r²SCAN run on defect chalcopyrite CdAl2S4 (I-4), Zn substituting for Al (site 2 of 2), 1 in 10 finished: net spin magnetic moment per cell = 0.999 μ_B, highest spin magnetic moment among all atomic sites = 0.104 μ_B
r2SCAN+rVV10 run on Ca5VO6 (No. 12), S on the O site (site 1 of 2), 1 out of 24 (remark: not the ground state) finished: net spin magnetic moment per cell = 12 μ_B, highest spin magnetic moment among all atomic sites = 2.422 μ_B
TASK run on ZrMoO5 (C2/c), N substituting for O (site 2 of 3), 5% N finished: net spin magnetic moment per cell = 1 μ_B, highest spin magnetic moment among all atomic sites = 0.670 μ_B
PBEsol run on hexagonal perovskite BaNiO3, Lu on the Ba site, 1 out of 6 finished: net spin magnetic moment per cell = 1 μ_B, highest spin magnetic moment among all atomic sites = 0.669 μ_B
TM run on ordered BeSn0.5Si0.5P2 (No. 82), Au on the Be site (site 1 of 2), 1 out of 10 (remark: doubtful: the moment doesn't fit the electron count, so bands are partly filled on this k-mesh) finished: net spin magnetic moment per cell = 0.851 μ_B, highest spin magnetic moment among all atomic sites = 0.127 μ_B
r²SCAN run on AgInTe2 (I-42d), Rh substituting for Ag, 1 in 10 finished: net spin magnetic moment per cell = 2 μ_B, highest spin magnetic moment among all atomic sites = 1.117 μ_B
LDA run on CsGeBrI2 (No. 1), neutral I antisite on the Ge site, 30-atom simulation cell (remark: doubtful) finished: net spin magnetic moment per cell = 0.077 μ_B, highest spin magnetic moment among all atomic sites = 0.020 μ_B
r2SCAN+rVV10 run on Bi2Si3O9 (No. 176), Fe on the Si site, 1 out of 6 finished: net spin magnetic moment per cell = 4 μ_B, highest spin magnetic moment among all atomic sites = 3.068 μ_B
HSE06 run on stannite Cu2ZnSiS4 (I-42m), In substituting for Zn, 1 in 4 (remark: doubtful) finished: net spin magnetic moment per cell = 0.500 μ_B, highest spin magnetic moment among all atomic sites = 0.169 μ_B
r2SCAN+D4 run on ordered In0.25Al0.75Te (No. 186), Bi on the Te site (site 1 of 4), 1 out of 24 (remark: doubtful: the moment doesn't fit the electron count, so bands are partly filled on this k-mesh) finished: net spin magnetic moment per cell = 0.556 μ_B, highest spin magnetic moment among all atomic sites = 0.085 μ_B
PBEsol run on ScIn2Ga3N6 (No. 156), Pb on the Ga site (site 2 of 3), with 16.7% lead (remark: doubtful: the moment doesn't fit the electron count, so bands are partly filled on this k-mesh) finished: net spin magnetic moment per cell = 0.714 μ_B, highest spin magnetic moment among all atomic sites = 0.230 μ_B
r²SCAN run on RbLiCrO4 (No. 159), neutral Li vacancy, 42-atom simulation cell finished: net spin magnetic moment per cell = 1 μ_B, highest spin magnetic moment among all atomic sites = 0.071 μ_B